Task: estimate the scalar-relativistic r²SCAN result for a neutral F atom interacting with a neutral Ba atom in vacuum (lowest-energy state found, zero impact parameter, as a function of c.m. collision energy) (remark: not checked against measurements).
Answer: internuclear separation at closest approach for E = 1 eV 1.510 Å, internuclear separation at closest approach for E = 3 eV 1.459 Å, internuclear separation at closest approach for E = 10 eV 1.336 Å, internuclear separation at closest approach for E = 30 eV 1.161 Å, internuclear separation at closest approach for E = 100 eV 0.940 Å and internuclear separation at closest approach for E = 300 eV 0.727 Å

Task: estimate the scalar-relativistic Hartree-Fock result for a system of two uncharged Cl atoms in free space (lowest-energy state found, zero impact parameter, as a function of c.m. collision energy) (remark: not checked against measurements).
Answer: internuclear separation at closest approach for E = 1 eV 1.667 Å, internuclear separation at closest approach for E = 3 eV 1.573 Å, internuclear separation at closest approach for E = 10 eV 1.403 Å, internuclear separation at closest approach for E = 30 eV 1.203 Å, internuclear separation at closest approach for E = 100 eV 0.954 Å and internuclear separation at closest approach for E = 300 eV 0.686 Å

Q: What does scalar-relativistic r²SCAN give for a neutral Sr atom interacting with a neutral Mo atom in vacuum (lowest-energy state found, zero impact parameter, as a function of c.m. collision energy) (remark: not checked against measurements)?
A: The internuclear separation at closest approach for E = 1 eV is 2.267 Å, the internuclear separation at closest approach for E = 3 eV is 1.982 Å, the internuclear separation at closest approach for E = 10 eV is 1.678 Å, the internuclear separation at closest approach for E = 30 eV is 1.436 Å, the internuclear separation at closest approach for E = 100 eV is 1.155 Å and the internuclear separation at closest approach for E = 300 eV is 0.909 Å.

Q: What does scalar-relativistic ωB97M-V give for a neutral Ta atom interacting with a neutral Au atom in vacuum (lowest-energy state found, zero impact parameter, as a function of c.m. collision energy) (remark: not checked against measurements)?
A: The internuclear separation at closest approach for E = 1000 eV is 0.770 Å and the internuclear separation at closest approach for E = 3000 eV is 0.584 Å.

Q: What does scalar-relativistic LDA give for a neutral Y atom interacting with a neutral Rh atom in vacuum (lowest-energy state found, zero impact parameter, as a function of c.m. collision energy) (remark: not checked against measurements)?
A: The internuclear separation at closest approach for E = 1 eV is 1.596 Å, the internuclear separation at closest approach for E = 3 eV is 1.560 Å, the internuclear separation at closest approach for E = 10 eV is 1.470 Å, the internuclear separation at closest approach for E = 30 eV is 1.325 Å, the internuclear separation at closest approach for E = 100 eV is 1.111 Å and the internuclear separation at closest approach for E = 300 eV is 0.902 Å.

Q: What does scalar-relativistic CCSD(T) give for a neutral He atom interacting with a neutral Ta atom in vacuum (lowest-energy state found, zero impact parameter, as a function of c.m. collision energy) (remark: not checked against measurements)?
A: The internuclear separation at closest approach for E = 300 eV is 0.4689 Å, the internuclear separation at closest approach for E = 1000 eV is 0.2959 Å and the internuclear separation at closest approach for E = 3000 eV is 0.1822 Å.

Q: What does scalar-relativistic Hartree-Fock give for a system of two uncharged Br atoms in free space (lowest-energy state found, zero impact parameter, as a function of c.m. collision energy) (remark: not checked against measurements)?
A: The internuclear separation at closest approach for E = 1000 eV is 0.617 Å and the internuclear separation at closest approach for E = 3000 eV is 0.4314 Å.

Task: estimate the scalar-relativistic r²SCAN result for a neutral Mn atom interacting with a neutral Ta atom in vacuum (lowest-energy state found, zero impact parameter, as a function of c.m. collision energy) (remark: not checked against measurements).
Answer: internuclear separation at closest approach for E = 300 eV 0.834 Å, internuclear separation at closest approach for E = 1000 eV 0.631 Å and internuclear separation at closest approach for E = 3000 eV 0.4563 Å

Task: estimate the scalar-relativistic PBE0 result for an isolated pair of neutral Nb and Te atoms (lowest electronic state found, head-on collision, by centre-of-mass energy) (remark: not checked against measurements).
Answer: internuclear separation at closest approach for E = 1 eV 1.964 Å, internuclear separation at closest approach for E = 3 eV 1.897 Å, internuclear separation at closest approach for E = 10 eV 1.747 Å, internuclear separation at closest approach for E = 30 eV 1.532 Å, internuclear separation at closest approach for E = 100 eV 1.235 Å and internuclear separation at closest approach for E = 300 eV 0.958 Å

Q: What does scalar-relativistic CCSD(T) give for an isolated pair of neutral Pt and Hg atoms (lowest electronic state found, head-on collision, by centre-of-mass energy) (remark: not checked against measurements)?
A: The internuclear separation at closest approach for E = 300 eV is 1.043 Å.

Task: estimate the scalar-relativistic Hartree-Fock result for an isolated pair of neutral Al and Ba atoms (lowest electronic state found, head-on collision, by centre-of-mass energy) (remark: not checked against measurements).
Answer: internuclear separation at closest approach for E = 1000 eV 0.556 Å and internuclear separation at closest approach for E = 3000 eV 0.372 Å

Q: What does scalar-relativistic MP2 give for an isolated pair of neutral S and Kr atoms (lowest electronic state found, head-on collision, by centre-of-mass energy) (remark: not checked against measurements)?
A: The internuclear separation at closest approach for E = 1 eV is 2.461 Å, the internuclear separation at closest approach for E = 3 eV is 1.860 Å, the internuclear separation at closest approach for E = 10 eV is 1.574 Å, the internuclear separation at closest approach for E = 30 eV is 1.323 Å, the internuclear separation at closest approach for E = 100 eV is 1.040 Å and the internuclear separation at closest approach for E = 300 eV is 0.765 Å.

Q: What does scalar-relativistic PBE0 give for a neutral Pb atom interacting with a neutral Bi atom in vacuum (lowest-energy state found, zero impact parameter, as a function of c.m. collision energy) (remark: not checked against measurements)?
A: The internuclear separation at closest approach for E = 300 eV is 1.093 Å, the internuclear separation at closest approach for E = 1000 eV is 0.830 Å and the internuclear separation at closest approach for E = 3000 eV is 0.617 Å.

Q: What does scalar-relativistic CCSD(T) give for a neutral Na atom interacting with a neutral Si atom in vacuum (lowest-energy state found, zero impact parameter, as a function of c.m. collision energy) (remark: not checked against measurements)?
A: The internuclear separation at closest approach for E = 1 eV is 1.908 Å, the internuclear separation at closest approach for E = 3 eV is 1.728 Å, the internuclear separation at closest approach for E = 10 eV is 1.392 Å, the internuclear separation at closest approach for E = 30 eV is 1.061 Å, the internuclear separation at closest approach for E = 100 eV is 0.789 Å and the internuclear separation at closest approach for E = 300 eV is 0.581 Å.

Task: estimate the scalar-relativistic LDA result for a neutral Li atom interacting with a neutral C atom in vacuum (lowest-energy state found, zero impact parameter, as a function of c.m. collision energy) (remark: not checked against measurements).
Answer: internuclear separation at closest approach for E = 1 eV 1.235 Å, internuclear separation at closest approach for E = 3 eV 1.136 Å, internuclear separation at closest approach for E = 10 eV 0.894 Å, internuclear separation at closest approach for E = 30 eV 0.630 Å, internuclear separation at closest approach for E = 100 eV 0.4166 Å and internuclear separation at closest approach for E = 300 eV 0.2654 Å

Q: What does scalar-relativistic LDA give for a neutral Cu atom interacting with a neutral Hg atom in vacuum (lowest-energy state found, zero impact parameter, as a function of c.m. collision energy) (remark: not checked against measurements)?
A: The internuclear separation at closest approach for E = 1000 eV is 0.665 Å and the internuclear separation at closest approach for E = 3000 eV is 0.4899 Å.

Q: What does scalar-relativistic r²SCAN give for a neutral Ne atom interacting with a neutral La atom in vacuum (lowest-energy state found, zero impact parameter, as a function of c.m. collision energy) (remark: not checked against measurements)?
A: The internuclear separation at closest approach for E = 300 eV is 0.744 Å, the internuclear separation at closest approach for E = 1000 eV is 0.508 Å and the internuclear separation at closest approach for E = 3000 eV is 0.3402 Å.

Task: estimate the scalar-relativistic r²SCAN result for a neutral He atom interacting with a neutral Cu atom in vacuum (lowest-energy state found, zero impact parameter, as a function of c.m. collision energy) (remark: not checked against measurements).
Answer: internuclear separation at closest approach for E = 1 eV 1.449 Å, internuclear separation at closest approach for E = 3 eV 1.200 Å, internuclear separation at closest approach for E = 10 eV 0.968 Å, internuclear separation at closest approach for E = 30 eV 0.761 Å, internuclear separation at closest approach for E = 100 eV 0.535 Å and internuclear separation at closest approach for E = 300 eV 0.364 Å

Task: estimate the scalar-relativistic ωB97M-V result for a neutral V atom interacting with a neutral In atom in vacuum (lowest-energy state found, zero impact parameter, as a function of c.m. collision energy) (remark: not checked against measurements).
Answer: internuclear separation at closest approach for E = 1 eV 2.099 Å, internuclear separation at closest approach for E = 3 eV 1.933 Å, internuclear separation at closest approach for E = 10 eV 1.680 Å, internuclear separation at closest approach for E = 30 eV 1.404 Å, internuclear separation at closest approach for E = 100 eV 1.102 Å and internuclear separation at closest approach for E = 300 eV 0.837 Å

Task: estimate the scalar-relativistic ωB97M-V result for a neutral Mg atom interacting with a neutral Sr atom in vacuum (lowest-energy state found, zero impact parameter, as a function of c.m. collision energy) (remark: not checked against measurements).
Answer: internuclear separation at closest approach for E = 1 eV 2.854 Å, internuclear separation at closest approach for E = 3 eV 2.389 Å, internuclear separation at closest approach for E = 10 eV 1.746 Å, internuclear separation at closest approach for E = 30 eV 1.359 Å, internuclear separation at closest approach for E = 100 eV 0.996 Å and internuclear separation at closest approach for E = 300 eV 0.718 Å

Task: estimate the scalar-relativistic r²SCAN result for a neutral B atom interacting with a neutral C atom in vacuum (lowest-energy state found, zero impact parameter, as a function of c.m. collision energy) (remark: not checked against measurements).
Answer: internuclear separation at closest approach for E = 1000 eV 0.1766 Å and internuclear separation at closest approach for E = 3000 eV 0.0878 Å

Q: What does scalar-relativistic r²SCAN give for a neutral Cu atom interacting with a neutral Sn atom in vacuum (lowest-energy state found, zero impact parameter, as a function of c.m. collision energy) (remark: not checked against measurements)?
A: The internuclear separation at closest approach for E = 1 eV is 1.841 Å, the internuclear separation at closest approach for E = 3 eV is 1.748 Å, the internuclear separation at closest approach for E = 10 eV is 1.570 Å, the internuclear separation at closest approach for E = 30 eV is 1.351 Å, the internuclear separation at closest approach for E = 100 eV is 1.100 Å and the internuclear separation at closest approach for E = 300 eV is 0.867 Å.

Task: estimate the scalar-relativistic ωB97M-V result for an isolated pair of neutral Zn and Zr atoms (lowest electronic state found, head-on collision, by centre-of-mass energy) (remark: not checked against measurements).
Answer: internuclear separation at closest approach for E = 1000 eV 0.608 Å and internuclear separation at closest approach for E = 3000 eV 0.4273 Å

Task: estimate the scalar-relativistic Hartree-Fock result for a neutral Ni atom interacting with a neutral Pb atom in vacuum (lowest-energy state found, zero impact parameter, as a function of c.m. collision energy) (remark: not checked against measurements).
Answer: internuclear separation at closest approach for E = 1000 eV 0.668 Å and internuclear separation at closest approach for E = 3000 eV 0.491 Å

Q: What does scalar-relativistic Hartree-Fock give for a neutral Sb atom interacting with a neutral I atom in vacuum (lowest-energy state found, zero impact parameter, as a function of c.m. collision energy) (remark: not checked against measurements)?
A: The internuclear separation at closest approach for E = 1 eV is 2.241 Å, the internuclear separation at closest approach for E = 3 eV is 2.119 Å, the internuclear separation at closest approach for E = 10 eV is 1.890 Å, the internuclear separation at closest approach for E = 30 eV is 1.619 Å, the internuclear separation at closest approach for E = 100 eV is 1.291 Å and the internuclear separation at closest approach for E = 300 eV is 1.018 Å.

Q: What does scalar-relativistic PBE0 give for a neutral Na atom interacting with a neutral Sc atom in vacuum (lowest-energy state found, zero impact parameter, as a function of c.m. collision energy) (remark: not checked against measurements)?
A: The internuclear separation at closest approach for E = 1000 eV is 0.4086 Å and the internuclear separation at closest approach for E = 3000 eV is 0.2503 Å.

Task: estimate the scalar-relativistic MP2 result for a neutral Zr atom interacting with a neutral Ru atom in vacuum (lowest-energy state found, zero impact parameter, as a function of c.m. collision energy) (remark: not checked against measurements; less sure, as one determinant describes the pair poorly).
Answer: internuclear separation at closest approach for E = 100 eV 1.105 Å and internuclear separation at closest approach for E = 3000 eV 0.4756 Å

Task: estimate the scalar-relativistic ωB97M-V result for a neutral Li atom interacting with a neutral Ge atom in vacuum (lowest-energy state found, zero impact parameter, as a function of c.m. collision energy) (remark: not checked against measurements).
Answer: internuclear separation at closest approach for E = 1 eV 1.657 Å, internuclear separation at closest approach for E = 3 eV 1.510 Å, internuclear separation at closest approach for E = 10 eV 1.196 Å, internuclear separation at closest approach for E = 30 eV 0.910 Å, internuclear separation at closest approach for E = 100 eV 0.654 Å and internuclear separation at closest approach for E = 300 eV 0.4503 Å

Task: estimate the scalar-relativistic r²SCAN result for a neutral Al atom interacting with a neutral Ga atom in vacuum (lowest-energy state found, zero impact parameter, as a function of c.m. collision energy) (remark: not checked against measurements).
Answer: internuclear separation at closest approach for E = 1000 eV 0.4615 Å and internuclear separation at closest approach for E = 3000 eV 0.307 Å

Q: What does scalar-relativistic ωB97M-V give for a neutral Ga atom interacting with a neutral Br atom in vacuum (lowest-energy state found, zero impact parameter, as a function of c.m. collision energy) (remark: not checked against measurements)?
A: The internuclear separation at closest approach for E = 1 eV is 1.720 Å, the internuclear separation at closest approach for E = 3 eV is 1.655 Å, the internuclear separation at closest approach for E = 10 eV is 1.507 Å, the internuclear separation at closest approach for E = 30 eV is 1.300 Å, the internuclear separation at closest approach for E = 100 eV is 1.033 Å and the internuclear separation at closest approach for E = 300 eV is 0.809 Å.

Task: estimate the scalar-relativistic MP2 result for a neutral Cd atom interacting with a neutral Ba atom in vacuum (lowest-energy state found, zero impact parameter, as a function of c.m. collision energy) (remark: not checked against measurements).
Answer: internuclear separation at closest approach for E = 1000 eV 0.735 Å

Q: What does scalar-relativistic LDA give for a neutral S atom interacting with a neutral As atom in vacuum (lowest-energy state found, zero impact parameter, as a function of c.m. collision energy) (remark: not checked against measurements)?
A: The internuclear separation at closest approach for E = 1000 eV is 0.507 Å and the internuclear separation at closest approach for E = 3000 eV is 0.3349 Å.